formula  system  method  remark  closest nonbonded contact between adsorbate H and surface Sn [Å]
SiMe4 adsorbed on fluorinated rutile SnO2(110), with 4.7 terminal F and 4.7 bridging F per nm²  undissociated, 0.78 molecules/nm²  r²SCAN+rVV10  the gap nearly closes, so it's sensitive to the cell and method; at best metastable, as a reacted form is lower in r2SCAN+rVV10  3.36